Calculated properties

rhombohedral Al₅Ga₂P₄Sb₃ [R3m, no. 160], under biaxial strain of +4.5% in the (112̄0) plane, other dimensions fixed | r2SCAN | lowest Γ-point phonon frequency excluding acoustic modes (imaginary reported as negative): 36.99 cm^-1
orthorhombic As₂BGa₂Sb [Imm2, no. 44] | PBEsol (remark: doubtful) | εs: 15.3
Sc6AlN7 [Immm], +0.8% biaxial strain in the (001) plane | r2SCAN (remark: without LO-TO splitting) | highest phonon wavenumber at q = 0 (without LO–TO splitting): 707 cm^-1
tetragonal intermetallic RuPdNi₂ [P4/mmm, no. 123], cell parameters taken from MnPdNi₂ | PBEsol | electronic DOS in a window of about ±0.2 eV centered on the Fermi energy: 1.631 states/eV per atom | mean Fermi speed: 2.738 10⁵ m/s | largest single-site spin moment (m_max): 0.000 Bohr magnetons
cubic CaMg₃Se₄ (calcium magnesium selenide) [Pm3̄m, no. 221] | LDA | average volume per atom: 21.3 Å^3/atom
orthorhombic Br₂ILa [Cmc2₁, no. 36] | CHGNet 0.3.0+D3(BJ) (machine-learned potential) (remark: doubtful: it relaxed to a cell whose proportions differ from the given one's by over 8%) | average volume per atom: 32.4 Å^3/atom
tetragonal intermetallic NiCu₄ [I4/m, no. 87] | r2SCAN | electronic DOS in a window of about ±0.4 eV centered on the Fermi energy: 0.472 states/eV per atom
cubic Y₃InS (yttrium indium sulfide) [Pm3̄m, no. 221] | PBEsol (remark: without LO-TO splitting) | highest phonon wavenumber at q = 0 (without LO–TO splitting): 436 cm^-1